MACE-MPA-0 (machine-learned potential) run on CaAl2Bi2 (P63/mmc) finished: elastic stiffness coefficient c44 = 20.16 GPa, Hill-averaged Poisson ratio = 0.290, polycrystalline longitudinal sound velocity = 3.412 km s⁻¹, polycrystalline shear wave velocity = 1.854 km s⁻¹, Debye temperature derived from elastic moduli = 196.4 K
DFT (PBEsol) run on AlB4Ti (No. 191), -1.5% biaxial strain in the (11-20) plane finished: cell volume per atom = 8.2 Å3/atom
SevenNet-l3i5 (machine-learned potential) run on Ga2LaYZn2 (No. 164) finished: bulk elastic modulus = 67 GPa
mTASK run on Mo3AsP2 (R32), R32 order with 42% unlike pairs finished: near-Fermi-level density of states (DOS, window half-width ≈ 0.4 eV) = 0.373 states/eV per atom